r2SCAN, initial state alone gives wurtzite HgSe (element: Se) an average Se 3d5/2 binding energy in the initial-state approximation of 53.41 eV and a range of initial-state Se 3d5/2 binding energies across sites of 0.00 eV.